Compound  Space group  System  Theory  Rigidity modulus [GPa]  Young's modulus (Y) [GPa]
Ge2ON2  C2/m, no. 12  -  r²SCAN  132  329
Fe2Rh3Si  P4/nmm, no. 129  -  r²SCAN  90  237
MnFe  Imma, no. 74  -  r²SCAN  59  149
Fr2KSb  P4/nmm, no. 129  -  r²SCAN+rVV10  8  20
LaMgGaTe4  I222, no. 23  -  r²SCAN+rVV10  21  53
Li3Y3SnF16  P-4, no. 81  -  r²SCAN  29  78
SrBC2  P2_1/c, no. 14  -  r²SCAN+rVV10  49  126
Ti3Mo  Immm, no. 71  -  PBEsol  53  140
SrBr2 (strontium bromide)  Pnma, no. 62  -  r²SCAN  10  26
BiGaO3  R-3, no. 148  -  r²SCAN  24  60
monoclinic tungsten dioxide  -  -  r²SCAN+U  104  273
CaHgGe  Pnma  -  r²SCAN+rVV10  30  77
Hf3PtC2  C2/m, no. 12  -  r²SCAN  91  238
Hf2Ta4Co6Si  R-3m, no. 166  -  r²SCAN  117  299
Ta3Nb2Fe7  P-3m1, no. 164  -  r²SCAN  91  236
Fe4Be21B3  R-3m  -  r²SCAN  160  359
Zr3O  R-3m, no. 166  -  r²SCAN  83  208
Mg14AlCr3O6(CO3)14  R3, no. 146  -  r²SCAN  74  185
VMn6C3  P63mc  -  r²SCAN  87  217
CoNi5  P-62m, no. 189  -  r²SCAN  89  237
Zr4TaWTc4C5  Pmmn, no. 59  -  r²SCAN  157.4  395
Ti4VN4  I4/m, no. 87  no spin  r²SCAN  162  401
Cu2SnO4  I4_1/amd, no. 141  -  r²SCAN+U  41  110
Li8Tl4Bi3Sb  P-3m1, no. 164  -  r²SCAN+rVV10  22  54
YReFe2B2  R-3m, no. 166  -  r²SCAN  88.4  225
LaCo2B2  I4/mmm, no. 139  -  r²SCAN  88  219
SnV7(BO3)8  R-3, no. 148  -  r²SCAN+U  93  241
LiMn2Si  Fm-3m  -  r²SCAN  60  141
TiTaB2N  P3m1  -  PBEsol  234.5  558
ThMn4Sb12  Im-3, no. 204  -  r²SCAN  28  69
PdHgSn  F-43m, no. 216  -  r²SCAN  14  40
LiY4Co3C4  Fmmm, no. 69  -  r²SCAN  50  131